Simulation summary

[r²SCAN] ordered W0.5Mo0.5Co3 (P-6m2), at 10 GPa: calculated band gap = 0.00 eV
[MACE-MPA-0 (machine-learned potential)] MoS8Sn3 (R-3m): volume = 23.3 Å³/atom